MS2 predicts that YV2Ru3 [P4/mmm] (remark: doubtful: the average over energy may be far from the value at the Fermi level itself, and can even change the other way) has a DOS within ~0.2 eV of EF of 0.803 states/eV per atom.
BEEF-vdW gives VSn4Te10 [P-3m1] a DOS within ~0.4 eV of EF of 0.764 states/eV per atom, a spin polarisation of the electronic states near the Fermi level of 21.21 % and a highest spin magnetic moment among all atomic sites of 2.022 Bohr magnetons.
SevenNet-l3i5 (machine-learned potential) predicts that RuCo2PdNi4 [P-4m2] (remark: without LO-TO splitting) has a highest-frequency Γ mode without LO–TO splitting of 276 cm-1.
PET-OMat-S (machine-learned potential) predicts that Ti5AgIn4 [P4/mmm] has an E_f of -0.1 eV/atom.
r²SCAN gives PdIn [P6/mmm] a DOS within ~0.2 eV of EF of 0.405 states/eV per atom and a relative energy E_rel vs. the CsCl-type polymorph of 14.95 meV atom⁻¹.
mTASK gives double perovskite Cs2NaScCl6 [Fm-3m] a computed energy band gap of 5.7 eV.
GGA-PBEsol predicts that KInF3 [R3] has an E_f of -2.5 eV/atom.
optB88-vdW gives BaIrSiO6 [P312] (remark: doubtful: it includes the strain energy of another functional's geometry) an E_f of -2.1 eV/atom.